At the TM level, Pt2Cu3Au3 (P2/m) (P2/m order with 53% unlike pairs) (remark: doubtful: it includes the strain energy of another functional's geometry) shows an energy relative to the P2/m order with 67% unlike pairs of 49.02 meV/atom.